Computed values

* PtTa2Se6, neutral Pt-on-Se antisite (site 2 of 3) in a sheet, 27-atom cell, from the pure elements: r²SCAN defect formation enthalpy ΔHf 1.81 eV
* copper(I) telluride (space group C2/m, #12), neutral Te self-interstitial (Teᵢ), Cu-rich limit, 24-atom supercell: DFT-LDA (remark: doubtful: it includes the strain energy of another functional's geometry) defect formation enthalpy ΔHf 1.37 eV
* TiZrMgO₅ (space group Cm, #8), neutral Ti antisite on the Zr site (TiZr) (site 1 of 2), 48-atom supercell, referenced to the pure elements: MACE-MPA-0 (machine-learned potential) defect formation enthalpy ΔHf 0.56 eV
* Ni₃La₂MgSb₄ (space group P-4m2, #115), neutral Sb self-interstitial (Sbᵢ), 30-atom supercell, referenced to the pure elements: HSE (remark: doubtful: it includes the strain energy of another functional's geometry) defect formation enthalpy ΔHf 2.85 eV
* AuRh₂La₅ (space group Fmmm, #69), neutral Au antisite on the Rh site (AuRh) (site 1 of 2), 32-atom supercell, referenced to the pure elements: r²SCAN defect formation enthalpy ΔHf 0.06 eV
* GaMn₃Hf₂ (space group R-3m, #166), neutral Mn antisite on the Ga site (MnGa), 24-atom supercell, referenced to the pure elements: DFT-LDA (remark: doubtful: it includes the strain energy of another functional's geometry) defect formation enthalpy ΔHf 0.37 eV
* MoWZr₂S₈ (space group Pm, #6), neutral S vacancy (VS) (site 2 of 8), 24-atom supercell, referenced to the pure elements: r²SCAN+D3(BJ) defect formation enthalpy ΔHf 2.66 eV
* HgCdRbCsSb₂ (space group P3m1, #156), neutral H interstitial (Hᵢ), 24-atom supercell, referenced to the pure elements: AM05 (remark: doubtful: it includes the strain energy of another functional's geometry) defect formation enthalpy ΔHf 0.84 eV
* W3Ge (space group Pm-3n), neutral C interstitial, 32-atom cell, W-rich: HSE (remark: doubtful: it includes the strain energy of another functional's geometry) defect formation enthalpy ΔHf 3.93 eV
* InPdTi (space group P6₃/mmc, #194), neutral Pd antisite on the Ti site (PdTi), 36-atom supercell, referenced to the pure elements: HSE (remark: doubtful: it includes the strain energy of another functional's geometry) defect formation enthalpy ΔHf -0.61 eV
* Ba2NiCu (space group R3m), neutral Cu-on-Ni antisite, 28-atom cell, from the pure elements: MS-PBEl (remark: doubtful: it includes the strain energy of another functional's geometry) defect formation enthalpy ΔHf -0.18 eV
* Ru₄YLa (space group F-43m, #216), neutral Ru vacancy (VRu), 24-atom supercell, referenced to the pure elements: DFT-LDA (remark: doubtful: it includes the strain energy of another functional's geometry) defect formation enthalpy ΔHf 1.41 eV
* Ga₆VTi₅ (space group Immm, #71), neutral Ga antisite on the Ti site (Ga_Ti) (site 2 of 3), 36-atom supercell, referenced to the pure elements: DFT-LDA (remark: doubtful: it includes the strain energy of another functional's geometry) defect formation enthalpy ΔHf 0.83 eV
* Cu₃Pd₂Ba (space group P6/mmm, #191), neutral Ba self-interstitial (Baᵢ), 36-atom supercell, referenced to the pure elements: WC (remark: doubtful: it includes the strain energy of another functional's geometry) defect formation enthalpy ΔHf 1.67 eV
* Hf4RhAu (space group P4/mmm), neutral Rh vacancy, 24-atom cell, from the pure elements: GGA-PBEsol defect formation enthalpy ΔHf 2.48 eV
* SnSc₄N₂S (space group P-6m2, #187), neutral N vacancy (VN), 32-atom supercell, referenced to the pure elements: GGA-PBEsol defect formation enthalpy ΔHf 4.84 eV